DFT results

With PBE, we obtain for BaAl2ZrO6 [No. 155] (at 6 GPa) a calculated minimum vertical band gap of 3.129 eV.
Calculations on Rb2S3 [Cmc21] (+1% biaxial strain in the (100) plane, other dimensions held) with HSE06@PBE yield a calculated minimum vertical band gap of 2.395 eV.
With HSE03, we obtain for CuBiF4 [No. 166] (at 2.5 GPa) a calculated minimum vertical band gap of 2.426 eV.
Calculations on W2MoO9 [No. 65] with vdW-DF2 yield a calculated minimum vertical band gap of 0.965 eV.
Calculations on Mg3Cd2O5 [I4/mmm] with revPBE yield a calculated minimum vertical band gap of 2.275 eV.
Calculations on BaInAs [No. 156] (with the lattice vectors of SrInAs) with HSE06@PBE yield a calculated minimum vertical band gap of 0.853 eV.
Calculations on NaBiSn2O6 [No. 99] with PBE yield a calculated minimum vertical band gap of 1.635 eV.
With HSE06@PBE, we obtain for an isolated sheet of W3MoS8 (uniaxial ΔL/L_0 = +1% along the in-plane direction orthogonal to a shortest lattice vector) a calculated minimum vertical band gap of 2.342 eV.